PBE+D3(BJ) gives a neutral S monovacancy (VS) (site 3 of 4) in tungsten molybdenum sulfide (WMoS₄) (space group P-3m1) (48-atom cell, from the pure elements) a ΔEf of 3.3 eV.
LDA predicts that a neutral Ge interstitial in Ge3Si (space group C2/m) (under +1% of biaxial strain in the (11-20) plane, 32-atom cell, Si-rich) (remark: doubtful) has a ΔEf of 2.6 eV.
MACE-MPA-0 (machine-learned potential) gives a neutral O vacancy (site 2 of 4) in Hf3ZrO8 (space group P-4m2) (48-atom cell, from the pure elements) a ΔEf of 4.4 eV.
PBEsol gives a neutral N vacancy (next to 4 Ti and 2 Zr) in Zr3Ti5N4 (space group Amm2) (24-atom cell, from the pure elements) a ΔEf of 4.4 eV.
PET-OMat-S (machine-learned potential) gives neutral Cu at an interstitial site (Cuᵢ) in calcium fluoride (space group I4/mmm) (under +1% of biaxial strain in the (001) plane, 24-atom cell, Ca-rich) a ΔEf of 5.1 eV.
PET-OMat-S (machine-learned potential) gives the neutral Al self-interstitial (Alᵢ) in gallium aluminum nitride (GaAlN₂) (space group P3m1) (under +1.6% of biaxial strain in the (0001) plane, 32-atom cell, from the pure elements) a ΔEf of 7.8 eV.
PBEsol gives a neutral Ir vacancy (4-fold site) in ThIr2Si2 (space group P4/nmm) (30-atom cell, from the pure elements) a ΔEf of 2.8 eV.
PBE+D3 predicts that a neutral As monovacancy (VAs) (site 1 of 3) in Al₄As₃Bi (space group P3m1) (32-atom cell, from the pure elements) (remark: doubtful: it includes the strain energy of another functional's geometry) has a ΔEf of 3.5 eV.
PBE predicts that a neutral Cu interstitial in Zn4SnSiO8 (space group I-4) (28-atom cell, from the pure elements) (remark: doubtful: it includes the strain energy of another functional's geometry) has a ΔEf of 2.9 eV.
MACE-MPA-0+D3(BJ) (machine-learned potential) gives neutral O at an interstitial site (Oᵢ) in lanthanum yttrium chloride (LaYCl₆) (space group P-6) (24-atom cell, from the pure elements) a ΔEf of 0.3 eV.
optB88-vdW gives neutral F at an interstitial site (Fᵢ) in zinc thioaluminate (space group Fd-3m) (28-atom cell, from the pure elements) (remark: doubtful: it includes the strain energy of another functional's geometry) a ΔEf of -0.7 eV.
PET-OMat-S (machine-learned potential) predicts that neutral H at an interstitial site (Hᵢ) in Au-Cu-Sn compound Au₃Cu₃Sn₂ (space group Amm2) (32-atom cell, from the pure elements) (remark: doubtful: it relaxed to a cell whose proportions differ from the given one's by over 8%) has a ΔEf of 0.5 eV.